Simulation summary

[MACE-MPA-0 (machine-learned potential)] Ni2AuGe [Fm-3m]: softest optical mode frequency at q = 0 (negative if unstable) = 123.9 cm⁻¹
[DFT (PBEsol)] Pb2HfTiO6 [P4mm]: softest optical mode frequency at q = 0 (negative if unstable) = 38.45 cm⁻¹, one-third of the trace of the high-frequency dielectric tensor = 6.560, n∞ (orientational average) = 2.561, birefringence (ne − no) = -0.082
[PET-MAD-S 1.6 (machine-learned potential)] W₄NS [I4̄m2]: softest optical mode frequency at q = 0 (negative if unstable) = -114.2 cm⁻¹
[DFT (PBE)] TlCl [Fm3̄m], +2.25% [001] uniaxial strain, lateral dimensions fixed: softest optical mode frequency at q = 0 (negative if unstable) = 42.81 cm⁻¹, one-third of the trace of the high-frequency dielectric tensor = 3.957; vs experiment: unstrained TlCl (Pm-3m): electronic permittivity 5.1 (square of refractive index)
[PET-OMAD-S (machine-learned potential)] HgInGaTe₄ [I4̄], biaxially strained by +1.5% in the (001) plane: softest optical mode frequency at q = 0 (negative if unstable) = 39.35 cm⁻¹
[PET-OMAD-S (machine-learned potential)] YIn₄N₅ [Immm]: softest optical mode frequency at q = 0 (negative if unstable) = 99.02 cm⁻¹
[DFT (PBE)] Fe2CoPd [P4/mmm]: softest optical mode frequency at q = 0 (negative if unstable) = 113.5 cm⁻¹
[PET-OMat-S (machine-learned potential)] GeVCSn [P3m1] (remark: not the ground state): softest optical mode frequency at q = 0 (negative if unstable) = 48.66 cm⁻¹
[PET-MAD-S 1.6 (machine-learned potential)] HfGe2SiO8 [Cmm2]: softest optical mode frequency at q = 0 (negative if unstable) = 104.9 cm⁻¹
[BLYP] AuSb₂ [Fm3̄m]: softest optical mode frequency at q = 0 (negative if unstable) = 62.49 cm⁻¹
[PET-OMat-S (machine-learned potential)] Sr₂AgAuSb₂ [P6̄m2]: softest optical mode frequency at q = 0 (negative if unstable) = 28.20 cm⁻¹
[SevenNet-l3i5 (machine-learned potential)] ZrTi3Se8 [P-4m2]: softest optical mode frequency at q = 0 (negative if unstable) = -102.6 cm⁻¹
[MACE-MPA-0 (machine-learned potential)] CoZnTe2 [P3m1]: softest optical mode frequency at q = 0 (negative if unstable) = 46.68 cm⁻¹
[PET-OMAD-S (machine-learned potential)] ordered Hf₀.₅Zr₀.₅O₂ [Pc], biaxially strained by -0.8% in the (001) plane: softest optical mode frequency at q = 0 (negative if unstable) = 115.6 cm⁻¹
[DFT (PBE)] BiVO₄ [Cmmm]: softest optical mode frequency at q = 0 (negative if unstable) = -425.4 cm⁻¹
[GFN1-xTB (tight binding)] hcp Cu, biaxially strained by +0.8% in the (0001) plane: softest optical mode frequency at q = 0 (negative if unstable) = 68.05 cm⁻¹
[MACE-MPA-0 (machine-learned potential)] TaNb₂P₃ [P3̄m1]: softest optical mode frequency at q = 0 (negative if unstable) = 70.32 cm⁻¹
[DFT (PBEsol)] MgBe₂N₂ [P3̄m1]: softest optical mode frequency at q = 0 (negative if unstable) = 323.1 cm⁻¹
[MACE-MPA-0 (machine-learned potential)] Sc₂AlN₃ [P3̄m1], +3% [11̄00] uniaxial strain, lateral dimensions fixed: softest optical mode frequency at q = 0 (negative if unstable) = 153.4 cm⁻¹
[DFT (PBE)] WTeO₆ [R3̄], biaxially strained by +1% in the (0001) plane: softest optical mode frequency at q = 0 (negative if unstable) = 153.5 cm⁻¹, one-third of the trace of the high-frequency dielectric tensor = 6.032, n∞ (orientational average) = 2.456, birefringence (ne − no) = 0.049
[SevenNet-0 (machine-learned potential)] ScInSi2O7 [C2]: softest optical mode frequency at q = 0 (negative if unstable) = 119.4 cm⁻¹
[SevenNet-0 (machine-learned potential)] Ta₆O₁₃ [C2/m]: softest optical mode frequency at q = 0 (negative if unstable) = -37.90 cm⁻¹
[PET-OMat-S+D3(BJ) (machine-learned potential)] InS [C2/m], in the unit cell of InSe: softest optical mode frequency at q = 0 (negative if unstable) = 62.58 cm⁻¹
[DFT (PBE)] PbZrO₃ [Amm2]: softest optical mode frequency at q = 0 (negative if unstable) = -64.80 cm⁻¹
[DFT (r2SCAN)] ReO3-type WO₃: softest optical mode frequency at q = 0 (negative if unstable) = -322.8 cm⁻¹
[DFT (PBE)] wurtzite GaN: softest optical mode frequency at q = 0 (negative if unstable) = 137.4 cm⁻¹
[PET-OMAD-S (machine-learned potential)] Na₂Cd₃Te₄ [P4̄3m]: softest optical mode frequency at q = 0 (negative if unstable) = 35.98 cm⁻¹
[DFT (PBE)] Al2S3 [R-3c], +3% biaxial strain in the (0001) plane: softest optical mode frequency at q = 0 (negative if unstable) = 160.8 cm⁻¹, one-third of the trace of the high-frequency dielectric tensor = 7.339
[MACE-MPA-0 (machine-learned potential)] CrOCl, two-dimensional structure: softest optical mode frequency at q = 0 (negative if unstable) = 86.11 cm⁻¹
[DFT (PBE)] MoTe₂, two-dimensional structure, in-plane uniaxial ε = +1.6%, ⊥ shortest lattice translation: softest optical mode frequency at q = 0 (negative if unstable) = 113.5 cm⁻¹
[DFT (PBE)] MgCl2 [P42/mnm]: softest optical mode frequency at q = 0 (negative if unstable) = 37.51 cm⁻¹, one-third of the trace of the high-frequency dielectric tensor = 2.971, n∞ (orientational average) = 1.724, birefringence (ne − no) = 0.009; vs experiment: MgCl2 (hexagonal, R-3m): refractive index 1.67 (at 589 nm, higher of two listed values)
[DFT (r2SCAN)] ordered K₀.₅Rb₀.₅Au [Fm3̄m], biaxially strained by -2.4% in the (001) plane: softest optical mode frequency at q = 0 (negative if unstable) = 35.18 cm⁻¹